Calculated properties

DFT-PBEsol predicts that the (11-20) surface of AuCuSn2 in P-3m1 (8.5 Å film) has a near-Fermi-level density of states (DOS, window half-width ≈ 0.2 eV) of 0.440 states/eV per atom.
DFT-PBE predicts that GeSi2N4 in R3m has an a of 5.620 Å, a c of 13.84 Å, a density of 4.864 g/cc, an avg. NN distance rNN of 1.859 Å and an average nearest-neighbor distance around Si (CN = 4) of 1.876 Å.
PW91 gives the delafossite CuRhO2 (10-10) surface in R-3m (4.5 Å film) an electron work function of 5.7 eV.
MEAM (force field) predicts that the monoclinic PtCu2 (010) surface in P21/m (5.4 Å film) has a specific surface energy of 1.8 J/m^2.
DFT (LDA) gives the NaCl-type SnSe (001) surface (14.9 Å film) an electron work function of 4.2 eV. Experiment gives SnSe (Pnma) a work function of 3.9 eV.
DFT (LDA) gives the CdSb-type ZnSb (010) surface (11.7 Å film) a specific surface energy of 0.5 J/m^2.
DFT (LDA) gives the tetragonal Li3PS2Se2 (100) surface in P-421m (9.2 Å film) an E_vac − E_VBM of 5.9 eV.
DFT-PBEsol predicts that the point defect Vac_{Na} (q = 0) in monoclinic NaMgBO3 in C2/c (36-atom cell) (remark: doubtful) has a total magnetization of the cell of 0.497 μ_B and a max. atomic spin moment ms of 0.038 μ_B.